DFT results

Calculations on the reaction RuCpEt(CO)2 → Ru(C5H5)(CO)2* + Et* (RuCpEt(CO)2 = dicarbonyl(cyclopentadienyl)(ethyl)ruthenium) at a full inhibitor layer of bis(dimethylamino)dimethylsilane (bound by SiMe2(NMe2)2 → SiC4H12N* + C2H6N*; 1.1 per nm²), less one molecule per cell, on TiN (100), bare (1.78 nm² supercell) with r2SCAN+rVV10 (remark: its electronic state is in doubt) yield a q_Bader of the reacting Ti atom at the transition state of 1.88 e, a q_Bader of the reacting Ru atom at the transition state of 0.77 e and a q_Bader of the reacting C atom at the transition state of -0.34 e.
Calculations on the reaction C4H9S* + H2 → BuSH + H* at a full inhibitor layer of butanethiol (bound by BuSH → C4H9S* + H*; 5.1 per nm²) on clean C54-TiSi2(001) surface (1.57 nm² supercell) with r2SCAN+rVV10 (remark: the slab has a lower form) yield a q_Bader of the reacting Ti atom at the transition state of 1.39 e, a q_Bader of the reacting Si atom at the transition state of -0.45 e and a q_Bader of the reacting S atom at the transition state of -0.47 e.